Simulation summary

optPBE-vdW gives monoclinic Cd<sub>2</sub>SnSe<sub>3</sub>S in No. 8 (remark: doubtful: it includes the strain energy of another functional's geometry) a mixing energy relative to Cd<sub>2</sub>SnSe<sub>4</sub> and Cd<sub>2</sub>SnS<sub>4</sub> in the I-42m structure of 1.791 meV per atom.
PBEsol gives the point defect N<sub>P</sub><sup>×</sup> (4-fold site) in trigonal In<sub>2</sub>BNP<sub>2</sub> in No. 156 (calculated in a cell of 24 atoms) a DOS within ~0.4 eV of E<sub>F</sub> of 0.085 states/eV per atom.
MACE-MPA-0 (machine-learned potential) gives the point defect Ga<sub>Ge</sub> (4-fold site) in tetragonal MnCo<sub>4</sub>Ge<sub>6</sub> in No. 121 (1/18 substitution) an energy of substitution of 0.0 eV.
r2SCAN+D3(BJ) predicts that the point defect In<sub>Pt</sub> in trigonal PtSSe in No. 164 (1/8 substitution) has a DOS within ~0.4 eV of E<sub>F</sub> of 0.208 states/eV per atom.
PBEsol+DMFT gives the point defect As<sub>O</sub> (site 1 of 7) in monoclinic LiCrP<sub>2</sub>O<sub>7</sub> (lithium chromium pyrophosphate) in No. 4 (1/28 substitution) a largest local d moment surviving at long times in the paramagnet of 2.952 Bohr magnetons and a largest unscreened (instantaneous) d-shell local moment of 3.076 Bohr magnetons.
HSE06 predicts that Si substituting for Ga in Ga2Al3N5 in Imm2 (1 in 10) has an energy of substitution of 0.6 eV.
MACE-MPA-0 (machine-learned potential) predicts that tetragonal Rb<sub>2</sub>VCl<sub>4</sub>Br<sub>2</sub> in No. 139 has an elastic stiffness coefficient c<sub>44</sub> of 5.38 GPa, a Voigt-Reuss-Hill Poisson ratio ν<sub>VRH</sub> of 0.259, an isotropic aggregate V<sub>P</sub> of 2.154 km s⁻¹, a transverse elastic wave velocity in the polycrystal of 1.229 km s⁻¹ and a Debye temperature from elastic constants of 128.9 K.
PBEsol gives tetragonal Sc<sub>2</sub>NiPtCu<sub>2</sub>Sn<sub>2</sub> in No. 115 an atomic volume of 16 Å³ per atom.